Ag2CuSn (space group #25) by DFT (PBEsol) → density of states N(E) averaged over approximately EF ± 0.2 eV 0.267 states/eV per atom
MnMoB2 (space group #119) by DFT (r2SCAN) → density of states N(E) averaged over approximately EF ± 0.2 eV 0.329 states/eV per atom, electron spin polarization in an energy window around EF -21.28 %, largest on-site spin moment 2.192 Bohr magnetons
PdSi2 (space group #140) by WC → density of states N(E) averaged over approximately EF ± 0.2 eV 0.365 states/eV per atom
RuAl (space group #123), lattice fixed to that of RuNi by DFT (PBEsol) → density of states N(E) averaged over approximately EF ± 0.2 eV 0.933 states/eV per atom, average Fermi velocity 5.365 10⁵ m/s
LaY (space group #156), [1-100], [11-20] shear strain component = +0.75% by DFT (PBE) → density of states N(E) averaged over approximately EF ± 0.2 eV 1.569 states/eV per atom, strain energy per atom 0.106 meV atom⁻¹, shear stress 0.137 GPa
HgSbSe2 (space group #166), lattice fixed to that of NaSbSe2 by DFT (PBEsol) → density of states N(E) averaged over approximately EF ± 0.2 eV 0.488 states/eV per atom, average Fermi velocity 7.105 10⁵ m/s
B1 InAs by DFT (PBE) → density of states N(E) averaged over approximately EF ± 0.2 eV 0.606 states/eV per atom, average Fermi velocity 8.044 10⁵ m/s
SnZr3Ge4 (space group #215) by PBE+rVV10L (remark: doubtful) → density of states N(E) averaged over approximately EF ± 0.2 eV 0.299 states/eV per atom
SeMoO6 (space group #123) by DFT (r2SCAN) → density of states N(E) averaged over approximately EF ± 0.2 eV 0.467 states/eV per atom
VCoNiSi6 (space group #107), (001) in-plane biaxial strain of +3% by revTPSS → density of states N(E) averaged over approximately EF ± 0.2 eV 0.379 states/eV per atom
HfTaSe4 (space group #10), (100) in-plane biaxial strain of -2.4% by PBE+D3(BJ) → density of states N(E) averaged over approximately EF ± 0.2 eV 0.355 states/eV per atom, strain energy per atom 12.80 meV atom⁻¹, average in-plane normal stress (+ tensile, − compressive) -3.908 GPa
HfNi2Si2 (space group #139) by DFT (PBE) → density of states N(E) averaged over approximately EF ± 0.2 eV 0.524 states/eV per atom, ħω_p (directional average) 5.306 eV, ab-plane unscreened plasma frequency 4.649 eV, free-carrier plasma energy in the c direction 6.423 eV, mean ρ0 × λ over crystal directions 9.872 10⁻¹⁶ Ω m², resistivity–mean free path product in the basal plane 11.89 10⁻¹⁶ Ω m²
ZrTi2V2N5 (space group #71), (001) in-plane biaxial strain of +1% by DFT (PBE) → density of states N(E) averaged over approximately EF ± 0.2 eV 0.626 states/eV per atom, strain energy per atom 3.154 meV atom⁻¹, average in-plane normal stress (+ tensile, − compressive) 5.151 GPa
YbAu2In (space group #225), (111) in-plane biaxial strain of -0.75% by LDA (VWN) → density of states N(E) averaged over approximately EF ± 0.2 eV 1.153 states/eV per atom, average Fermi velocity 3.378 10⁵ m/s
Cu3Au-type PdCu3 by DFT-LDA → density of states N(E) averaged over approximately EF ± 0.2 eV 0.369 states/eV per atom
Hf2VCN2 (space group #44), -4.5% (010) biaxial strain, out-of-plane dimension fixed by DFT (r2SCAN) (remark: not the ground state; doubtful) → density of states N(E) averaged over approximately EF ± 0.2 eV 0.438 states/eV per atom, strain energy per atom 108.7 meV atom⁻¹, average in-plane normal stress (+ tensile, − compressive) -40.36 GPa
PdGe (space group #198) by DFT (PBEsol) → density of states N(E) averaged over approximately EF ± 0.2 eV 0.316 states/eV per atom
AgIn (space group #156), [0001] axis strained by +1.6%, remaining dimensions unchanged by DFT-LDA (remark: doubtful) → density of states N(E) averaged over approximately EF ± 0.2 eV 0.341 states/eV per atom
Ni2AuAg (space group Pmm2) by DFT (PBEsol) → density of states N(E) averaged over approximately EF ± 0.2 eV 1.173 states/eV per atom, average Fermi velocity 2.360 10⁵ m/s, electron spin polarization in an energy window around EF -60.73 %, largest on-site spin moment 0.361 Bohr magnetons
MoTiIrAl6 (space group #3), at 7.5 GPa by DFT (r2SCAN) → density of states N(E) averaged over approximately EF ± 0.2 eV 0.463 states/eV per atom
Pd4Se (space group #114), (001) in-plane biaxial strain of -0.5% by LDA (VWN) → density of states N(E) averaged over approximately EF ± 0.2 eV 0.473 states/eV per atom
ZrWSn2S4 (space group #187) by DFT-LDA → density of states N(E) averaged over approximately EF ± 0.2 eV 0.302 states/eV per atom
HfSnS4 (space group #65), [100] axis strained by +1.5%, remaining dimensions unchanged by optB88-vdW → density of states N(E) averaged over approximately EF ± 0.2 eV 0.076 states/eV per atom
HFeSe2 (space group #63) by AM05 → density of states N(E) averaged over approximately EF ± 0.2 eV 0.728 states/eV per atom, electron spin polarization in an energy window around EF -22.90 %, largest on-site spin moment 0.583 Bohr magnetons